DFT results

Q: What does hybrid DFT (HSE06) give for V_O defect in the interface region of a-Al2O3 on a-InGaZnO4 (3.2 Å into the amorphous Al2O3 from interface 1, at a site bonded to 4 Al) (remark: one site in one model; one charge is only metastable; this method missed its lab check; includes rebonding)?
A: The vertical level above valence band of amorphous InGaZnO4 (charge 0 to +1) is 1.63 eV, the relaxation energy after the vertical transition (charge 0 to +1) is 1.81 eV and the mass-weighted displacement ΔQ between the charge states (+1/0) is 5.3 amu^½ Å.

Task: estimate the hybrid DFT (HSE06) result for V_O defect in the interface region of a-SiO2 on a-InGaZnO4 (4.3 Å into the amorphous InGaZnO4 from interface 2, at a site bonded to 4 Zn) (remark: one site in one model; a metastable level; the glass itself may hold the carrier; includes a wider rearrangement of the stack; this method missed its lab check; includes rebonding).
Answer: vertical level above valence band of amorphous InGaZnO4 (charge +1 to 0) 3.39 eV, relaxation energy after the vertical transition (charge +1 to 0) 0.98 eV, vertical level above valence band of amorphous InGaZnO4 (charge 0 to +1) 0.33 eV, relaxation energy after the vertical transition (charge 0 to +1) 2.08 eV and mass-weighted displacement ΔQ between the charge states (+1/0) 20.3 amu^½ Å